Calculated properties

RbK2TbV2O8 (P-3m1) by r²SCAN shifted to the HSE06 gap => static refractive index n(0) 1.82, high-frequency dielectric constant ε_∞ 3.32, n(589 nm) 1.86, birefringence Δn at long wavelengths 0.066, birefringence at 589 nm 0.070, Abbe number 30
Pa2BiCs3O9 (P-3m1) by r²SCAN shifted to the HSE06 gap+SOC => static refractive index n(0) 2.22, high-frequency dielectric constant ε_∞ 4.94, n(589 nm) 2.39, birefringence Δn at long wavelengths 0.008, birefringence at 589 nm 0.011, direct absorption onset at α = 1 μm⁻¹ 2.64 eV
anatase-type SnO2 by r²SCAN shifted to the HSE06 gap => static refractive index n(0) 1.86, high-frequency dielectric constant ε_∞ 3.46, n(589 nm) 1.90, birefringence Δn at long wavelengths 0.043, birefringence at 589 nm 0.044, Abbe number 33; vs expt.: SnO2 (P42/mnm): electronic permittivity = 4.1 (approximate value); SnO2 (cassiterite, P42/mnm): size of the birefringence = 0.096 (at 589 nm, mean value, natural mineral); SnO2 (tetragonal, P42/mnm): refractive index = 1.997 (293 K)
YCsGe2Cl8 (P-1) by r²SCAN+rVV10 shifted to the HSE06 gap => static refractive index n(0) 1.83, high-frequency dielectric constant ε_∞ 3.37, n(589 nm) 1.88, birefringence Δn at long wavelengths 0.091, birefringence at 589 nm 0.104, Abbe number 24
Sr2DyNbO6 (P21/c) by r²SCAN shifted to the HSE06 gap => static refractive index n(0) 2.01, high-frequency dielectric constant ε_∞ 4.04, n(589 nm) 2.05, birefringence Δn at long wavelengths 0.010, birefringence at 589 nm 0.011, Abbe number 32
RbHB2P2O9 (P2_1/c) by r²SCAN shifted to the HSE06 gap => static refractive index n(0) 1.54, high-frequency dielectric constant ε_∞ 2.38, n(589 nm) 1.55, birefringence Δn at long wavelengths 0.019, birefringence at 589 nm 0.020, Abbe number 96
TlCs2AsF6 (Fm-3m) by r²SCAN shifted to the HSE06 gap => static refractive index n(0) 1.76, high-frequency dielectric constant ε_∞ 3.09, n(589 nm) 1.81, Abbe number 18, direct absorption onset at α = 1 μm⁻¹ 3.49 eV, calculated onset–gap separation (E_onset − E_gap) 0.01 eV
ScPSe2S2 (P-1) by r²SCAN+rVV10 shifted to the HSE06 gap => static refractive index n(0) 2.52, high-frequency dielectric constant ε_∞ 6.33, n(589 nm) 2.72, birefringence Δn at long wavelengths 0.276, birefringence at 589 nm 0.354, direct absorption onset at α = 1 μm⁻¹ 2.43 eV